{"compound": "a free-standing (001) film of 6 cation layers cut from polar orthorhombic (Pca21) Hf0.5Zr0.5O2", "system": "polar axis c, Hf and Zr in alternate planes, at -1.5% biaxial strain, with 1 × (OH⁻ added on the positive face and H⁺ added on the negative face) per 26 Å² cell", "method": "one-shot HSE06 on r2SCAN+rVV10 orbitals and geometries", "remark": "not checked against measurements; sensitive to the arrangement of H; the k-mesh can miss a band edge", "electron affinity (from the bulk band edge, polarization's positive face) [eV]": 1.70, "electron affinity (from the bulk band edge, polarization's negative face) [eV]": 2.14}
{"compound": "a free-standing (111) film of 4 cation layers cut from polar orthorhombic (Pca21) ZrO2", "system": "polar axis c, bare", "method": "HSE06 on r2SCAN+rVV10 geometries", "remark": "not checked against measurements; the k-mesh can miss a band edge", "electron affinity (from the bulk band edge, polarization's positive face) [eV]": 2.06, "electron affinity (from the bulk band edge, polarization's negative face) [eV]": 3.24}
{"compound": "substrate-free HfO₂ film 5 cation layers thick, cut parallel to the (1̄11) plane of the monoclinic P21/c crystal", "system": "1 NH₃(ads) per side per cell, cell area 44 Å²", "method": "one-shot HSE06 on r2SCAN+rVV10 orbitals and geometries", "remark": "not checked against measurements; sensitive to the arrangement of H; the k-mesh can miss a band edge", "electron affinity (from the bulk band edge, mean of both faces) [eV]": 0.67}
{"compound": "free-standing (001)-oriented anatase TiO₂ film (I41/amd, 6 cation layers thick)", "system": "uncovered surfaces", "method": "one-shot HSE06 on r2SCAN+rVV10 orbitals and geometries", "remark": "not checked against measurements; one-shot gaps come out too wide in this compound; the k-mesh can miss a band edge", "electron affinity (mean of both faces) [eV]": 3.77, "theoretical band gap (counting any surface states) [eV]": 3.73}